crystal; space group; method; result
tetragonal VSbO4; No. 109; PBE; magnetic moment 0.00 μ_B/atom
triclinic Y2B4O8(C2O4); No. 2; r²SCAN; cell volume per atom 12.1 Å³/atom